{"formula": "product complex for the gas-phase ligand-exchange reaction RuF5 + SiH2Cl2 → RuClF4 + SiH2ClF", "case": "multiplicity = 4", "xc": "PW6B95-D3(BJ)//ωB97X-D3(BJ)", "remark": "not checked against measurements", "enthalpy at 298 K relative to the separated reactants [kJ/mol]": -141.0}